Calculations on the cadmium platinum oxide CdPt3O6 (Cmmm) with r2SCAN yield a density ρ of 11.22 g/cm^3 and a ΔE vs. competing phases of -77 meV atom⁻¹. With r2SCAN+rVV10, we obtain for Cs2NiSe4 (C2/m) a density ρ of 4.76 g/cm^3, a ΔE vs. competing phases of 12 meV atom⁻¹ and an energy of cohesion of 3.29 eV atom⁻¹.